HSE06 hybrid DFT predicts that Sr₃CoRuO₆ in C2/c has an electronic permittivity of 4.32, a refractive index of 2.08, a birefringence of 0.189, a reflectance below the gap of 0.123 and an electronic polarisability of 18.7 Å³ per formula unit. r2SCAN + spin-orbit coupling predicts that n-type carriers in InOCl in Pmmn has a highest power factor over relaxation time (300 K) of 2.4 ×10¹⁰ W/(m K² s), a highest power factor over relaxation time (600 K) of 6.7 ×10¹⁰ W/(m K² s) and a highest power factor over relaxation time (900 K) of 12 ×10¹⁰ W/(m K² s).